| Formula | Space group | System | Functional | Remark | Calculated energy gap between occupied and unoccupied states [eV] |
|---|---|---|---|---|---|
| cubic NiO | - | point defect Br_O, on 1 of 16 sublattice sites | HSE06 hybrid DFT | not the ground state; doubtful: the cell's symmetry or starting geometry may have kept it from a lower structure | 0.000 |
| SrMg2H6 | P4/mmm, no. 123 | point defect V_H⁰ (site 3 of 3), 72-atom simulation cell | GW (G0W0 from r²SCAN) | - | 2.284 |